1. C$_{14}$H$_{18}$O$_{3}$ [P1]: r²SCAN+rVV10 modulus of rigidity (G) 5.8 GPa, Young's modulus (Y) 14.7 GPa, Poisson ratio 0.27, D$_{calc}$ 1.33 g/cm3, B 10.2 GPa, universal anisotropy index A^U 1.5